Within LAK on r²SCAN geometries, a Ga atom (neighbours O at 1.78, 1.89, 2.00 and 2.02 Å; nearest metal Ga at 2.83 Å; 1.67 Å from the defect) at an O vacancy (charge +1; the missing O was bonded to 1 In and 2 Ga; nearest metals Ga at 1.5 Å, Ga at 1.7 Å, In at 2.4 Å, In at 3.4 Å and In at 3.7 Å) in amorphous InGaZnO4 (cooled at 270 K/ps) (remark: not checked against measurements; a learned potential made the glass; the isotropic part lacks core polarization; this form is never the stable one in HSE06) is found to have an isotropic hyperfine coupling a_iso of gallium-69 of 715 MHz, a principal ⁶⁹Ga hyperfine coupling constant of smallest magnitude of 673 MHz, a principal ⁶⁹Ga hyperfine coupling constant of intermediate magnitude of 675 MHz and a ⁶⁹Ga hyperfine tensor eigenvalue of greatest magnitude of 797 MHz.

A Ga atom (neighbours O at 1.89, 1.89, 1.90, 1.95 and 2.14 Å; nearest metal Ga at 2.87 Å; 4.27 Å from the defect) at an O vacancy holding one H (charge 0; as H on metal; the missing O was bonded to 3 Ga; nearest metals Ga at 1.6 Å, Ga at 1.8 Å, Ga at 2.0 Å, Ga at 3.2 Å and Ga at 3.4 Å) in amorphous Ga2O3 was studied in HSE06 on r²SCAN geometries (remark: not checked against measurements; a learned potential made the glass; this method's Ga and In couplings were 30 to 70% too small in two measured radicals; the isotropic part lacks core polarization; this form is never the stable one in HSE06), where its isotropic hyperfine coupling a_iso of gallium-69 equals 72.9 MHz, its principal ⁶⁹Ga hyperfine coupling constant of smallest magnitude equals 70.1 MHz, its principal ⁶⁹Ga hyperfine coupling constant of intermediate magnitude equals 70.3 MHz and its ⁶⁹Ga hyperfine tensor eigenvalue of greatest magnitude equals 78.3 MHz.